| compound | symmetry | theory | elongation of the equilibrium shape | flatness of the equilibrium shape | share of the equilibrium shape on its main form of face [%] | mean surface energy of the equilibrium shape [J/m²] | formation energy of a 5 nm particle [eV per atom] | sphericity of the equilibrium shape |
|---|---|---|---|---|---|---|---|---|
| rhombohedral As2SeTe2 | R-3m, rhombohedral | r2SCAN+rVV10 | 1 | 1.73 | 39 | 0.26 | 0.011 | 0.88 |